{"formula": "a-SiO₂ slab with 4.1 surface OH per nm²", "case": "HfCl4 adsorbed on a full inhibitor layer of 1,2,4-triazole (bound by triazole + OH* → C2H2N3* + H2O; 3.4 per nm²), less one molecule per cell,, 1.45 nm² cell", "xc": "r2SCAN+rVV10", "remark": "not checked against measurements; one patch of a glass that a learned potential made; the slab has a lower form", "energy of molecular adsorption, with negative values meaning bound [eV]": -1.69}
{"formula": "bare Ru(0001) slab", "case": "tetrakis(dimethylamido)hafnium adsorbed on a full inhibitor layer of C6H6 (bound by C6H6 → C6H6*; 2.5 per nm²), 1.57 nm² cell", "xc": "optB88-vdW//r2SCAN+rVV10", "remark": "not checked against measurements", "energy of molecular adsorption, with negative values meaning bound [eV]": -0.95}
{"formula": "a-Si₃N₄ surface bearing 4.3 NH₂ groups and 4.3 NH groups per nm²", "case": "MoCl5 adsorbed on a full inhibitor layer of methanesulfonic acid (bound by MeSO3H + NH2* → CH3SO3* + NH3; 3.4 per nm²), less one molecule per cell,, 1.16 nm² cell", "xc": "optB88-vdW//r2SCAN+rVV10", "remark": "not checked against measurements; one patch of a glass that a learned potential made; the slab has a lower form", "energy of molecular adsorption, with negative values meaning bound [eV]": -1.18}
{"formula": "bare W(110) slab", "case": "tetrakis(dimethylamido)hafnium adsorbed on a full inhibitor layer of butyl(dimethylamino)dimethylsilane (bound by SiMe2(nBu)(NMe2) → SiC8H20N* + ½ H2; 2.0 per nm²), less one molecule per cell,, 1.48 nm² cell", "xc": "rev-vdW-DF2//r2SCAN+rVV10", "remark": "not checked against measurements", "energy of molecular adsorption, with negative values meaning bound [eV]": -0.72}